{"compound": "the gas-phase protolysis Rh(acac)(cod) + (CH3)3CNH2 → Rh((CH3)3CNH)(cod) + Hacac", "system": "Hacac: acetylacetone (enol), acac: acetylacetonate, cod: 1,5-cyclooctadiene", "method": "collision-limit rate theory on ωB97M-V//ωB97X-D3(BJ)", "remark": "this method missed its lab check on rates; no saddle was found, and the real rate may be far lower", "log10 of an upper bound on the reaction probability per collision (100 °C, high-pressure limit)": -21.2, "log10 of an upper bound on the reaction probability per collision (200 °C, high-pressure limit)": -16.6, "log10 of an upper bound on the reaction probability per collision (300 °C, high-pressure limit)": -13.6, "log10 of an upper bound on the reaction probability per collision (400 °C, high-pressure limit)": -11.6}
{"compound": "the gas-phase protolysis CuI + HN(CH3)2 → Cu(N(CH3)2) + HI", "method": "collision-limit rate theory on ωB97M-V//ωB97X-D3(BJ)", "remark": "this method missed its lab check on rates; no saddle was found, and the real rate may be far lower; the pair may be trapped as a complex", "log10 of an upper bound on the reaction probability per collision (100 °C, high-pressure limit)": -27.3, "log10 of an upper bound on the reaction probability per collision (200 °C, high-pressure limit)": -21.6, "log10 of an upper bound on the reaction probability per collision (300 °C, high-pressure limit)": -17.8, "log10 of an upper bound on the reaction probability per collision (400 °C, high-pressure limit)": -15.2}